First-principles data

HSE06 gives Mg replacing Ti (MgTi) in anatase (titanium(IV) oxide) (charge -1, spin 1/2, about C2v symmetry, nucleus: Ti with 6 O at 1.84 to 2.07 Å, 2.07 Å from the atom with the most spin, mean of 2 alike) (remark: this charge is never the stable one) a principal ⁴⁷Ti hyperfine value (smallest in size) of 2.97 MHz, a principal ⁴⁷Ti hyperfine value (middle in size) of 3.48 MHz, a principal ⁴⁷Ti hyperfine value (largest in size) of 3.60 MHz and a core-polarization part of the isotropic ⁴⁷Ti hyperfine coupling of -1.17 MHz.